{"compound": "pristine Mo(110) slab", "system": "band of the rock of CH3 bonded to Si (mixed with the rock of CH3 bonded to Mo and Si; the lower in wavenumber of 2 such; one mode per cell) at the reacting site before the step F* + SiMe3* → SiMe3F (earlier: SiMe3F dissociates at its bond to F), supercell cross-section 1.1 nm²", "method": "rev-vdW-DF2", "remark": "such values missed their lab check in r2SCAN+rVV10", "ν̃_harm [cm^-1]": 707}
{"compound": "aqueous [Zn(C2H8N2)3]²⁺", "system": "octahedral, singlet, ligand bound by 6 amine N; ligand, in any protonation state: ethylenediamine", "method": "ωB97M-V/SMD//B3LYP-D4 with 12 explicit outer waters", "net IAO charge on the outer-sphere waters [e]": 0.09}